DFT results

With r²SCAN, we obtain for MnCoPtAl (F-43m) a lattice constant a of 5.961 Å, a density of 10.53 g/cm³, a mean distance to the nearest neighbour of 2.581 Å and a shortest distance between two atoms of 2.581 Å.

With TM, we obtain for a Pb substitutional on Si (next to 4 Hf and 4 Si) in C49 HfSi2 (Cmcm) (Pb doping level: 12.5%) (remark: doubtful: the k-mesh, or the interpolation on it, may be too coarse) a density of states within about 0.4 eV of the Fermi level of 0.300 states/eV per atom.